Calculated properties

- Al2InSc3N6 [C2, monoclinic], -1% uniaxial strain along [001]: r²SCAN longest distance from Al to its first shell of neighbours 2.141 Å, mean transverse strain 0.206 %
- AlGa2P3 [Imm2, orthorhombic]: PBE longest distance from Al to its first shell of neighbours 2.382 Å